First-principles data

Calculations on Cu on C's site in C (space group Fd-3m) (charge -1, 2 unpaired electrons, no free-carrier scattering) with r2SCAN + T-matrix and Boltzmann transport (remark: this method missed its lab check on dopants that give free carriers; leaves out scattering by the defect's spin or reorientation; rough, as its spin state depends on the k-points) yield a threshold defect concentration (10% decrease in lattice thermal conductivity κ<sub>lat</sub>, 300 K) of 7.9e+17 cm^-3 and a threshold defect concentration (50% decrease in lattice thermal conductivity κ<sub>lat</sub>, 300 K) of 1.3e+19 cm^-3. With PBEsol (partly with r2SCAN force constants) + T-matrix and Boltzmann transport, we obtain for a vacancy on O's site in β-Ga2O3 (space group C2/m) (threefold (two octahedral Ga neighbors) O site, charge +2, no free-carrier scattering, averaged over directions) (remark: the same calculation in r2SCAN missed its lab check on dopants that give free carriers; the defect's scattering is probably a little low; a lower structure may have been missed; this charge state may not be the stable one) a threshold defect concentration (10% decrease in lattice thermal conductivity κ<sub>lat</sub>, 300 K) of 2e+19 cm^-3 and a threshold defect concentration (50% decrease in lattice thermal conductivity κ<sub>lat</sub>, 300 K) of 3.2e+20 cm^-3. With PBEsol (partly with r2SCAN force constants) + T-matrix and Boltzmann transport, we obtain for a hafnium-for-zinc substitution (Hf<sub>Zn</sub>) in GaInZnO<sub>4</sub> (space group R3m) (ordered structure, charge state +2, phonon-carrier scattering neglected, directionally averaged) (remark: the same calculation in r2SCAN missed its lab check on dopants that give free carriers; the defect's scattering is probably a little low; the real, disordered material conducts heat much less well) a threshold defect concentration (10% decrease in lattice thermal conductivity κ<sub>lat</sub>, 300 K) of 3.4e+19 cm^-3 and a threshold defect concentration (50% decrease in lattice thermal conductivity κ<sub>lat</sub>, 300 K) of 6.8e+20 cm^-3. Calculations on Te on C's site in 3C-SiC (space group F-43m) (charge +2, no free-carrier scattering) with r2SCAN + T-matrix and Boltzmann transport (remark: this method missed its lab check on dopants that give free carriers; the defect's scattering is probably a little low; may not be converged in the phonon mesh) yield a threshold defect concentration (10% decrease in lattice thermal conductivity κ<sub>lat</sub>, 300 K) of 1.5e+18 cm^-3 and a threshold defect concentration (50% decrease in lattice thermal conductivity κ<sub>lat</sub>, 300 K) of 4e+19 cm^-3. Calculations on a copper interstitial (Cu<sub>i</sub>) in InP (+1 charge state, excluding phonon scattering by free carriers) with PBEsol (partly with r2SCAN force constants) + T-matrix and Boltzmann transport (remark: the same calculation in r2SCAN missed its lab check on dopants that give free carriers; the defect's scattering is probably a little low; rough, as an atom is too loosely held to be harmonic) yield a threshold defect concentration (10% decrease in lattice thermal conductivity κ<sub>lat</sub>, 300 K) of 3.9e+18 cm^-3 and a threshold defect concentration (50% decrease in lattice thermal conductivity κ<sub>lat</sub>, 300 K) of 5.9e+19 cm^-3. With HSE06 (partly with r2SCAN force constants) + T-matrix and Boltzmann transport, we obtain for an arsenic-for-oxygen substitution (As<sub>O</sub>) in α-Al<sub>2</sub>O<sub>3</sub> (As shifted off its lattice site (interstitial-like, adjacent vacancy), net defect charge +5, no phonon scattering by carriers, direction-averaged) (remark: the same calculation in r2SCAN missed its lab check on dopants that give free carriers; the defect's scattering is probably a little low; rough, as an atom is too loosely held to be harmonic) a threshold defect concentration (10% decrease in lattice thermal conductivity κ<sub>lat</sub>, 300 K) of 8e+18 cm^-3 and a threshold defect concentration (50% decrease in lattice thermal conductivity κ<sub>lat</sub>, 300 K) of 1.1e+20 cm^-3. With r2SCAN + T-matrix and Boltzmann transport, we obtain for an indium-for-silicon substitution (In<sub>Si</sub>) in beta-Si<sub>3</sub>N<sub>4</sub> (In shifted off its lattice site (interstitial-like, adjacent vacancy), net defect charge -3, no phonon scattering by carriers, direction-averaged) (remark: this method missed its lab check on dopants that give free carriers; the defect's scattering is probably a little low; this method makes the pure crystal's conductivity far too high; a defect's relative effect may be much too large) a threshold defect concentration (10% decrease in lattice thermal conductivity κ<sub>lat</sub>, 300 K) of 1.9e+18 cm^-3 and a threshold defect concentration (50% decrease in lattice thermal conductivity κ<sub>lat</sub>, 300 K) of 3e+19 cm^-3. Calculations on a carbon-for-boron substitution (C<sub>B</sub>) in zinc-blende BN (defect charge -1, C in a relaxed off-site position, scattering by free carriers excluded) with HSE06 (partly with r2SCAN force constants) + T-matrix and Boltzmann transport (remark: the same calculation in r2SCAN missed its lab check on dopants that give free carriers; the defect's scattering is probably a little low) yield a threshold defect concentration (10% decrease in lattice thermal conductivity κ<sub>lat</sub>, 300 K) of 9.2e+18 cm^-3 and a threshold defect concentration (50% decrease in lattice thermal conductivity κ<sub>lat</sub>, 300 K) of 1.4e+20 cm^-3. Calculations on Fe on Ga's site in wurtzite GaN (space group P63mc) (charge +1, 4 unpaired electrons, no free-carrier scattering, averaged over directions) with PBEsol (partly with r2SCAN force constants) + T-matrix and Boltzmann transport (remark: the same calculation in r2SCAN missed its lab check on dopants that give free carriers; the defect's scattering is probably a little low; leaves out scattering by the defect's spin or reorientation; from a small supercell, whose images affect the defect strongly; sensitive to a small gap between the defect's levels) yield a threshold defect concentration (10% decrease in lattice thermal conductivity κ<sub>lat</sub>, 300 K) of 8.3e+18 cm^-3 and a threshold defect concentration (50% decrease in lattice thermal conductivity κ<sub>lat</sub>, 300 K) of 9.7e+19 cm^-3. Calculations on a carbon-for-aluminum substitution (C<sub>Al</sub>) in AlAs (+1 charge state, excluding phonon scattering by free carriers) with PBEsol (partly with r2SCAN force constants) + T-matrix and Boltzmann transport (remark: the same calculation in r2SCAN missed its lab check on dopants that give free carriers; the defect's scattering is probably a little low) yield a threshold defect concentration (10% decrease in lattice thermal conductivity κ<sub>lat</sub>, 300 K) of 8.4e+18 cm^-3 and a threshold defect concentration (50% decrease in lattice thermal conductivity κ<sub>lat</sub>, 300 K) of 1.4e+20 cm^-3. With HSE06 (partly with r2SCAN force constants) + T-matrix and Boltzmann transport, we obtain for an aluminum-for-indium substitution (Al<sub>In</sub>) in c-In<sub>2</sub>O<sub>3</sub> (In site with S<sub>6</sub> symmetry, charge state +2, free-carrier scattering neglected) (remark: the same calculation in r2SCAN missed its lab check on dopants that give free carriers; the defect's scattering is probably a little low; rough, as an atom is too loosely held to be harmonic) a threshold defect concentration (10% decrease in lattice thermal conductivity κ<sub>lat</sub>, 300 K) of 7.4e+18 cm^-3 and a threshold defect concentration (50% decrease in lattice thermal conductivity κ<sub>lat</sub>, 300 K) of 1.6e+20 cm^-3. With PBEsol (partly with r2SCAN force constants) + T-matrix and Boltzmann transport, we obtain for a phosphorus-for-oxygen substitution (P<sub>O</sub>) in monoclinic HfO<sub>2</sub> (space group P2<sub>1</sub>/c) (O_3c site, defect charge +5, P relaxed to an interstitial-like position next to the vacated site, without scattering by free carriers, averaged over x, y and z) (remark: the same calculation in r2SCAN missed its lab check on dopants that give free carriers; the defect's scattering is probably a little low; the host's anharmonic force constants fit less well than usual) a threshold defect concentration (10% decrease in lattice thermal conductivity κ<sub>lat</sub>, 300 K) of 1.7e+19 cm^-3 and a threshold defect concentration (50% decrease in lattice thermal conductivity κ<sub>lat</sub>, 300 K) of 2.5e+20 cm^-3.